| Crystal | Space group | Theory | Result |
|---|---|---|---|
| Sc32AuSb31 | #229 | r2SCAN | theoretical band-gap energy 0.0 eV |
| Ag2BeSiTe4 | #82 | DD-r2SCANH with spin-orbit coupling | energy by which the lowest direct gap exceeds the band gap with the DD-r2SCANH functional 0.18 eV |